Computed values

Bi substituting for Ta in amorphous TaB2, sample mean, one value per site by r2SCAN meta-GGA (remark: not checked against measurements; a learned potential made the glass; only 1 site gave a value; sites were chosen for an easy hop of the host's atom) => activation energy offset from tantalum self-diffusion by vacancy hopping (migration energy difference minus vacancy binding energy) -1.24 eV
V substituting for Ta in amorphous Cu50Ta50, sample mean, one value per site by RPBE on r2SCAN geometries (remark: the same calculation in r2SCAN missed its lab check; a learned potential made the glass; only 2 sites gave a value; sites were chosen for an easy hop of the host's atom) => activation energy offset from tantalum self-diffusion by vacancy hopping (migration energy difference minus vacancy binding energy) 0.24 eV
In substituting for Ta in amorphous Ni50Ta50, sample mean, one value per site by RPBE on r2SCAN geometries (remark: the same calculation in r2SCAN missed its lab check; a learned potential made the glass; only 2 sites gave a value; sites were chosen for an easy hop of the host's atom) => activation energy offset from tantalum self-diffusion by vacancy hopping (migration energy difference minus vacancy binding energy) -0.71 eV